First-principles data

According to r2SCAN+rVV10, amorphous germanium-arsenic-selenium (38 at.% Ge, 21 at.% As and 41 at.% Se) (remark: a learned potential made the glass) has a harmonic specific heat at 100 K of 0.223 J/(g K), a harmonic specific heat at 150 K of 0.270 J/(g K), a harmonic specific heat at 200 K of 0.293 J/(g K), a harmonic specific heat at 250 K of 0.305 J/(g K), a harmonic specific heat at room temperature of 0.312 J/(g K) and a harmonic specific heat at 400 K of 0.319 J/(g K).

According to r2SCAN+rVV10, amorphous SiTe<sub>3</sub> (remark: a learned potential made the glass) has a harmonic specific heat at 100 K of 0.171 J/(g K), a harmonic specific heat at 150 K of 0.198 J/(g K), a harmonic specific heat at 200 K of 0.213 J/(g K), a harmonic specific heat at 250 K of 0.222 J/(g K), a harmonic specific heat at room temperature of 0.228 J/(g K) and a harmonic specific heat at 400 K of 0.234 J/(g K).

At the r2SCAN+rVV10 level, amorphous Sn<sub>17.9</sub>Ge<sub>10.7</sub>Zn<sub>7.1</sub>O<sub>64.3</sub> (remark: a learned potential made the glass) shows a harmonic specific heat at 100 K of 0.177 J/(g K), a harmonic specific heat at 150 K of 0.264 J/(g K), a harmonic specific heat at 200 K of 0.331 J/(g K), a harmonic specific heat at 250 K of 0.383 J/(g K), a harmonic specific heat at room temperature of 0.422 J/(g K) and a harmonic specific heat at 400 K of 0.472 J/(g K).

According to r2SCAN+rVV10, amorphous As<sub>2</sub>S<sub>3</sub> (remark: a learned potential made the glass) has a harmonic specific heat at 500 K of 0.488 J/(g K) and a harmonic specific heat at 600 K of 0.494 J/(g K).

According to r2SCAN+rVV10, amorphous Hf<sub>23.1</sub>Zr<sub>5.8</sub>Al<sub>3.4</sub>Si<sub>1.7</sub>O<sub>66.1</sub> (remark: a learned potential made the glass) has a harmonic specific heat at 500 K of 0.377 J/(g K) and a harmonic specific heat at 600 K of 0.390 J/(g K).

According to r2SCAN+rVV10, amorphous Hf<sub>26.4</sub>Al<sub>14.2</sub>O<sub>29.7</sub>N<sub>29.7</sub> (remark: a learned potential made the glass) has a harmonic specific heat at 500 K of 0.363 J/(g K) and a harmonic specific heat at 600 K of 0.377 J/(g K).

According to r2SCAN+rVV10, amorphous As47Se53 (remark: a learned potential made the glass) has a harmonic specific heat at 100 K of 0.224 J/(g K), a harmonic specific heat at 150 K of 0.268 J/(g K), a harmonic specific heat at 200 K of 0.289 J/(g K), a harmonic specific heat at 250 K of 0.301 J/(g K), a harmonic specific heat at room temperature of 0.307 J/(g K) and a harmonic specific heat at 400 K of 0.314 J/(g K).

According to r2SCAN+rVV10, amorphous Hf90Al5La5 oxide (remark: a learned potential made the glass) has a harmonic specific heat at 500 K of 0.328 J/(g K) and a harmonic specific heat at 600 K of 0.339 J/(g K).

According to r2SCAN+rVV10, amorphous Sn<sub>21</sub>Zn<sub>8.6</sub>In<sub>7.9</sub>O<sub>62.5</sub> (remark: a learned potential made the glass) has a harmonic specific heat at 500 K of 0.452 J/(g K) and a harmonic specific heat at 600 K of 0.466 J/(g K).

At the r²SCAN level, amorphous Co71B22Zr7 (remark: a learned potential made the glass) shows a harmonic specific heat at 500 K of 0.464 J/(g K) and a harmonic specific heat at 600 K of 0.472 J/(g K).

According to r2SCAN+rVV10, amorphous Sr<sub>20</sub>Zr<sub>20</sub>O<sub>60</sub> (remark: a learned potential made the glass) has a harmonic specific heat at 500 K of 0.505 J/(g K) and a harmonic specific heat at 600 K of 0.517 J/(g K).

At the r²SCAN level, cobalt-scandium-boron glass (59 at.% Co, 6 at.% Sc and 35 at.% B) (remark: a learned potential made the glass) shows a harmonic specific heat at 500 K of 0.553 J/(g K) and a harmonic specific heat at 600 K of 0.568 J/(g K).

At the r2SCAN+rVV10 level, amorphous Hf<sub>32</sub>Mg<sub>2</sub>O<sub>66</sub> (remark: a learned potential made the glass) shows a harmonic specific heat at 500 K of 0.327 J/(g K) and a harmonic specific heat at 600 K of 0.338 J/(g K).

According to r2SCAN+rVV10, amorphous Sn<sub>19.2</sub>In<sub>13.6</sub>W<sub>2.1</sub>O<sub>65.1</sub> (remark: a learned potential made the glass) has a harmonic specific heat at 500 K of 0.424 J/(g K) and a harmonic specific heat at 600 K of 0.438 J/(g K).

At the r2SCAN+rVV10 level, amorphous In<sub>18.9</sub>Sn<sub>11</sub>Al<sub>7.9</sub>O<sub>62.2</sub> (remark: a learned potential made the glass) shows a harmonic specific heat at 100 K of 0.165 J/(g K), a harmonic specific heat at 150 K of 0.248 J/(g K), a harmonic specific heat at 200 K of 0.314 J/(g K), a harmonic specific heat at 250 K of 0.363 J/(g K), a harmonic specific heat at room temperature of 0.400 J/(g K) and a harmonic specific heat at 400 K of 0.447 J/(g K).

At the r2SCAN+rVV10 level, amorphous Ge26S74 (remark: a learned potential made the glass) shows a harmonic specific heat at 100 K of 0.291 J/(g K), a harmonic specific heat at 150 K of 0.385 J/(g K), a harmonic specific heat at 200 K of 0.447 J/(g K), a harmonic specific heat at 250 K of 0.487 J/(g K), a harmonic specific heat at room temperature of 0.512 J/(g K) and a harmonic specific heat at 400 K of 0.541 J/(g K).